{"compound": "dried amorphous SiO2 surface with strained, exposed Si and a free OH density of 1.4 nm⁻²", "system": "intact adsorbed H2O, surface coverage 0.69 nm⁻²", "method": "r2SCAN on r2SCAN+rVV10 geometries", "remark": "one small patch, and a learned potential made the glass; the surface is metastable, as it has a lower form; at best metastable, as a reacted form is lower", "shift of the vacuum level by the adsorbate (relative to the adsorbate-free surface) [eV]": -0.46}